Compound  Space group  Case  Theory  Remark  Result
MgAl2  I41/amd  -  PBEsol  not checked against measurements  Fermi surface area summed over both spins 41.2 Å⁻²; mean Fermi velocity 12.0 ×10⁵ m/s; density of states at the Fermi level 0.409 states/(eV atom)
a-In-Ga-O (cation ratio In:Ga = 1:2)  -  In atom (bonded to 6 O at 2.09 to 2.24 Å), pristine, quenched model 1  r²SCAN with semicore states  such values missed their lab check, which had only other elements; a learned potential made the glass  quadrupole coupling C_Q of ¹¹⁵In 187 MHz
SiBr3Cl* → SiBr2Cl* + Br* on the Si-terminated NbSi2(10-12) surface  -  -  harmonic transition-state theory on optB88-vdW//rev-vdW-DF2  the same calculation in rev-vdW-DF2 missed its lab check on barriers  log10 of the forward rate constant in s⁻¹ (200 °C) 9.3; log10 of the forward rate constant in s⁻¹ (300 °C) 9.9; log10 of the forward rate constant in s⁻¹ (400 °C) 10.3; log10 of the backward rate constant in s⁻¹ (300 °C, per site at unit coverages) -2.2; log10 of the reaction probability per collision from the gas (300 °C) -2.1
hydroxylated m-HfO2(001) slab with 7.6 bridge-bonded OH per nm² of surface  -  Cl atom (in Cl4Ta; bonded to Ta; one of 2 alike) of the adsorbed product of the step O-H* + TaCl5 → O-TaCl4* + HCl, coverage 0.95 × 10¹⁴ cm⁻²  r²SCAN+rVV10  the product may have lower forms  bond length Cl-Ta 2.30 Å; height above the adsorbate-free surface's top heavy atom 3.1 Å
rhombohedral indium gallium zinc oxide  R3m, #160  point defect Au_In, ordered host, 1×10²⁰ defects per cm³ in charge state +2, excluding free-carrier scattering  r²SCAN + T-matrix and Boltzmann transport  this method missed its lab check on dopants that give free carriers; the defect's scattering is probably a little low; the change in the bonds probably reaches beyond the atoms calculated; the real, disordered material conducts heat much less well  mean phonon-defect scattering rate (0.5 THz) 0.032 ns⁻¹; mean phonon-defect scattering rate (1 THz) 0.44 ns⁻¹; mean phonon-defect scattering rate (1.5 THz) 2.3 ns⁻¹; mean phonon-defect scattering rate (2 THz) 11 ns⁻¹; mean phonon-defect scattering rate (3 THz) 54 ns⁻¹; mean phonon-defect scattering rate (4 THz) 77 ns⁻¹
the reaction Ti(NH2)Cl* → Ti(HCl)(NH)* on N/Ti-terminated TiN(100)  -  -  optB88-vdW//rev-vdW-DF2  this method puts whole depositions too far uphill  reaction energy (each species adsorbed separately) 3.07 eV
Mo atom occupying the B lattice site of a freestanding h-BN single layer  -  -  r²SCAN+rVV10  depends on the cell's size; a lower bound, as the guest's own compounds aren't counted; not checked against measurements  formation energy when neutral (B-rich, with Mo from bcc Mo) 6.75 eV; formation energy when neutral (N-rich, with Mo from bcc Mo) 4.07 eV
4H-SiC  P63mc  Al on Si's site next to C on Si's site, 4H polytype, charge -1, C1 symmetry, local vibrational mode: the 3rd highest of 3, mostly of atoms other than the defect's C, in a phonon gap  r2SCAN  its lab check passed, but had no case like this  isotope shift of the harmonic wavenumber (¹³C in place of ¹²C at the defect's C) -1.9 cm-1; isotope shift of the harmonic wavenumber (¹³C in place of ¹²C at a C 1.71 Å from the defect's C) -13.7 cm-1
fragmentation of gaseous MoF5(OH) into MoF5 and OH⁻ upon electron capture  -  -  r²SCAN-D4//ωB97X-D3(BJ)  not checked against measurements  thermochemical threshold energy at 0 K 1.55 eV
(100)-oriented Si slab with a 2×1 reconstruction and every dimer atom singly terminated by Br  -  one impact of a neutral 25 eV Ar atom, incident along the normal, aimed at a point 0.1 Å from the highest Si atom, on a line that passes 0.77 Å from Br 2.1 Å above the top and 0.10 Å from Si at the top, slab at 0 K  r²SCAN+rVV10 on r²SCAN geometries  not checked against measurements; one trajectory, not a mean  lasting energy change (of the relaxed slab and whatever left it, at rest, over the untouched slab and the free projectile) 3.79 eV
H at an interstitial site in amorphous In-Zn oxide (In:Zn = 1:2 at. ratio)  -  -  HISS  a learned potential made the glass; not checked against measurements; some of its traps are shallow in r2SCAN, and may ionise in a larger cell  standard deviation over samples of the transition level (+1/-1, between each charge's most stable site) 0.13 eV
atomic Cl adsorbed on Ir(111), with a quarter layer of O in fcc hollows (2×2)  -  coverage of 0.98 × 10¹⁴ cm⁻²  rev-vdW-DF2  not checked against measurements  adsorption energy (negative if bound) -2.99 eV; adsorption energy (against half a free Cl2 molecule) -1.57 eV
α-cristobalite SiO2(101) surface with a single-silanol density of 4.9 nm⁻²  -  reaction O-H* + SiMe3(NHSiMe3) → O-SiMe3* + SiMe3(NH2) (first ligand exchange), 1.63 nm² simulation cell  transition-state theory on HSE06-D3(BJ)//r²SCAN+rVV10  r2SCAN+rVV10 missed its lab check on barriers  log10 of the rate constant of crossing the barrier in s⁻¹ (from the adsorbed state, 100 °C) -0.3; log10 of the rate constant of crossing the barrier in s⁻¹ (from the adsorbed state, 200 °C) 2.3; log10 of the rate constant of crossing the barrier in s⁻¹ (from the adsorbed state, 300 °C) 4.0; log10 of the rate constant of crossing the barrier in s⁻¹ (from the adsorbed state, 400 °C) 5.2
clean RuAl(110)  -  Cl atom (in ClSi; bonded to Si) of reacted SiCl2 (split into ClSi (on Al and Ru) and Cl (on Al and Ru)), coverage 1.00 × 10¹⁴ cm⁻²  r²SCAN ΔSCF on r²SCAN+rVV10 geometries  its lab check passed, but had no case like this; other products may be lower  core-level Cl 2p3/2 binding energy (from the Fermi level, calibrated to one measured line) 198.98 eV
amorphous oxide with a metal composition of In:Ga:Zn = 4:1:1  -  In atom (bonded to 5 O; to 6 O without the defect; 3.71 Å from the defect) at an O vacancy (charge +2; the missing O was bonded to 2 In and 2 Zn; nearest metals In at 2.0 Å, Zn at 2.4 Å, In at 2.7 Å, Zn at 2.8 Å and In at 3.4 Å)  HSE06 on r²SCAN geometries  such values missed their lab check, which had only other elements; a learned potential made the glass; includes a lasting rearrangement of the glass; the sign means little, as η is near 1  quadrupole coupling C_Q of ¹¹⁵In -108 MHz
cubic tantalum  Im-3m, #229  Al solute  RPBE on r²SCAN geometries  the same calculation in r2SCAN missed its lab check on differences between solutes  equilibrium activation energy of diffusion by vacancies, from its most stable site 3.41 eV
the gas-phase dissociative electron attachment e⁻ + InMe2(SiH3) → InMe(SiH3)⁻ + CH3  -  -  CCSD(T)//ωB97X-D3(BJ)  not checked against measurements  thermochemical threshold energy at 0 K 0.98 eV
a-In-Ga-O (cation ratio In:Ga = 3:1)  -  O atom (bonded to 3 In and 1 Ga; 3.06 Å from the defect) at an O vacancy (charge 0; the missing O was bonded to 3 In; nearest metals In at 1.8 Å, In at 2.2 Å, In at 2.3 Å, In at 2.8 Å and Ga at 3.8 Å)  HSE06 on r²SCAN geometries  such values missed their lab check; a learned potential made the glass  quadrupole coupling C_Q of ¹⁷O -3.06 MHz
the aqueous cleavage of the Ge-Ge bond of Ge(GeH3)3-GeH3 (a cluster model of germanium) by HF  -  3 further explicit waters, etchant at 1 mol/L, direct path with no adduct  ωB97M-V/C-PCM//B3LYP-D4  this method missed its lab check; ωB97M-V's barriers for Ge and SiGe are far above those from measured etch rates  Gibbs energy barrier at 25 °C (largest rise from the reactants or any minimum reached first) 193.1 kJ/mol; log10 of the Eyring rate per bond in s⁻¹ (25 °C, 1 mol/L of etchant) -21.0
first transition state in the aqueous cleavage of the Si-N bond of SiF3-NH2 (a cluster model of silicon nitride) by acid hydrolysis with H3O⁺  -  3 further explicit waters, etchant at 1 mol/L, associative path; at this point: Si-O forms and H transfer  ωB97M-V/SMD//B3LYP-D4  -  Si-N Wiberg bond order (bond to the leaving group) 0.89; intrinsic atomic orbital charge on the central Si 2.01 e; intrinsic atomic orbital charge on the leaving N -1.05 e; Si-O Wiberg bond order (forming bond) 0.24
a Si dangling bond (backed by three O) near the interface of SiO2 on Si(001) (model 3)  -  3.6 Å into the amorphous SiO2 from interface 2, total charge 0, reaction: Si• + HF → Si-F + H  HSE06 + transition-state theory with a kT/h prefactor  one path at one site in one model; the released atom ends up bonded, not free; more than one step, with one saddle converged; not checked against measurements  log10 of the zero-point-corrected forward rate per second (at 125 °C) 1.3; log10 of the zero-point-corrected forward rate per second (at 400 °C) 6.3
interstitial Zn in H-free amorphous SiOC at 9% C  -  q = 0, ensemble mean over amorphous models, lowest-energy site in each  r2SCAN  this method missed its lab check; the glass is a bond-switching model  distance from Zn to its nearest atom 2.45 Å
Co on the Al site at the (112)[1-10] symmetric tilt grain boundary in θ-CuAl2  -  A = 0.83 nm² per solute  r2SCAN  not checked against measurements; a lower, rearranged form isn't counted  segregation energy from a substitutional site in bulk CuAl2 (negative if bound) (most stable site) -1.07 eV
amorphous oxide with a metal composition of In:Ga:Zn = 3:1:2  -  O atom (neighbours In at 2.10 Å (which has 5 O), In at 2.19 Å (5 O), In at 2.20 Å (6 O), In at 2.22 Å (6 O)), pristine, quenched model 1  r²SCAN ΔSCF  not checked against measurements; a learned potential made the glass  core-level O 1s binding-energy shift (relative to its element's mean in the defect-free film) 0.23 eV
thermal ALD of Ru on Ru(0001) from Ru(CO)5, then O2, then NH3  -  doses: 10 Pa for 2 s then 100 Pa for 10 s then 100 Pa for 10 s, with 5 s purges  a mean-field microkinetic model on r²SCAN+rVV10//rev-vdW-DF2 (worse than guessing on published processes)  this model missed its lab check; the model has no sink for the precursor's carbon, so any that stays limits growth; unlimited, CVD-like growth from an endless supply of gas  net Ru growth per cycle (100 °C) 3.5 atoms/nm²; net Ru growth per cycle (200 °C) 210 atoms/nm²
gas-phase reaction WI3 → WI2 + I  -  -  PBE0-D3(BJ)  not checked against measurements  reaction enthalpy at 298 K 293.1 kJ/mol; reaction entropy at 298 K and 1 bar 139 J/(mol K)
peroxide defect formed by hole self-trapping (charge state +2) in amorphous In-Ga-Zn-O (In:Ga:Zn = 2:1:2)  -  on atoms within a few Å of an O site at the VBM, initially bonded to Zn (1.85 Å), Zn (1.90 Å) and In (2.11 Å), EF at the CBM, relative to the defect-free film  HSE06  a learned potential made the glass; not checked against measurements, and a related check on crystals missed; one site in one model  formation energy (charge +2) 2.44 eV
TaBr* + NH2* formation from Ta(NH2)Br* on the (10-11) plane of ε-TaN with a terminating N layer  -  -  harmonic transition-state theory on RPBE//rev-vdW-DF2  -  log10 of the forward rate constant in s⁻¹ (200 °C) 5.9; log10 of the forward rate constant in s⁻¹ (300 °C) 7.1; log10 of the forward rate constant in s⁻¹ (400 °C) 8.0; log10 of the backward rate constant in s⁻¹ (300 °C, per site at unit coverages) 6.7
CH3Cl adsorbed on Si-terminated ZrSi2(021) (axes c < a < b)  -  -  rev-vdW-DF2  this method missed its lab check on binding energies  harmonic free energy of adsorption at 10 Pa (200 °C) 0.65 eV; harmonic free energy of adsorption at 10 Pa (300 °C) 0.87 eV; harmonic free energy of adsorption at 10 Pa (400 °C) 1.08 eV
aqueous cleavage of the Si-O bond of Si(CH2SiH3)(OH)2-OSiH3 (a cluster model of a low-k film or a silane's monolayer) by HF2⁻  -  3 additional explicit H₂O, etchant at 1 mol L⁻¹, associative reaction path  r²SCAN-D4/SMD//B3LYP-D4  this method missed its lab check  Gibbs energy of the reactant complex relative to the separated reactants (25 °C) 3.0 kJ/mol; Gibbs energy of the first transition state relative to the separated reactants (Si-F forms and H transfer, 25 °C) 58.1 kJ/mol; Gibbs energy of the first intermediate relative to the separated reactants (adduct, 25 °C) 29.6 kJ/mol; Gibbs energy of the second transition state relative to the separated reactants (3 H transfers, 25 °C) 61.2 kJ/mol; Gibbs energy of the second intermediate relative to the separated reactants (adduct, 25 °C) 35.0 kJ/mol; Gibbs energy of the third transition state relative to the separated reactants (Si-O breaks and H transfer, 25 °C) 51.8 kJ/mol
reaction of the OH⁻ anion with Si(OH)F2–OSiH3 (model compound for SiO2) that cleaves the Si–O linkage in water  -  3 additional explicit H₂O, etchant at 1 mol L⁻¹, associative reaction path  ωB97M-V/SMD//B3LYP-D4  this method missed its lab check  Gibbs energy of the reactant complex relative to the separated reactants (25 °C) -37.7 kJ/mol; Gibbs energy of the first transition state relative to the separated reactants (Si-O forms and 2 H transfers, 25 °C) 17.6 kJ/mol; Gibbs energy of the intermediate relative to the separated reactants (adduct, 25 °C) -58.3 kJ/mol; Gibbs energy of the second transition state relative to the separated reactants (Si-O breaks, 25 °C) 3.8 kJ/mol; Gibbs energy of the product complex relative to the separated reactants (25 °C) -49.1 kJ/mol
Ge(100)-(2×1), with one H on each dimer atom  -  etch step (*Ge)GeF3 + HF(g) + H2O(g) → *GeH + GeF4(g) + H2O(g) (HF breaking the last Ge-Ge back bond, with H2O as the proton's relay; once the site has reacted with 2 HF), 1.28 nm² cell  r²SCAN+rVV10  not checked against measurements  co-adsorption energy of both molecules before reaction (negative if bound) -1.07 eV